r2SCAN+rVV10 with HSE06 band edges gives monolayer GaS on Ir(111) (remark: this method failed a lab check: a barrier's change between two contacts, against spectra) a barrier height ΦBn of 0.942 eV and a barrier height ΦBp of 2.333 eV.

DFT-r2SCAN predicts that CaAg on a ZnO(000-1) substrate has an interfacial energy σ of -1.93 J/m2.

DFT-r2SCAN predicts that ScCu2Ga on a CdS(000-1) substrate has an interfacial energy σ of -1.51 J/m2.

DFT-r2SCAN predicts that an a-La0.8Al0.2O0.91N0.39/monolayer WS2 gate stack (remark: a learned potential made the glass; this method failed its lab check) has a density ρ of the insulating film of 5.665 g/cm³ and an electronic contribution to the insulator's dielectric constant of 4.818.